formula & space group & case & method & remark & A_iso(⁶³Cu) [MHz] \\
\hline
BN & F-43m & Cu on B's site, charge -1, spin 1/2, about Cs symmetry, nucleus: Cu with 4 N at 1.81 to 1.82 Å, part of the defect and with the most spin & DFT-HSE06 & transition-metal guests' couplings missed their lab check; much of the isotropic part may be the PAW potential's error; the orbital term is left out, and may be large & -191 \\